MoSSe, freestanding sheet, untwisted bilayer, S facing a hollow of the other layer by HSE (remark: doubtful) => ionization energy 4.83 eV